Simulation summary

cubic Be6CdHgS8 [F-43m] | AM05 (remark: doubtful: it includes the strain energy of another functional's geometry) | Be3HgS4–Be3CdS4 mixing energy (P-43m endmembers as reference) -0.025 meV per atom